DFT results

When CoAuIn$_{2}$Al$_{2}$ (R$\bar{3}$m) is calculated with DFT (PBE), the bulk modulus is 73 GPa. When AgCuAl3 (P3m1) is calculated with DFT (PBEsol), the bulk modulus is 101 GPa.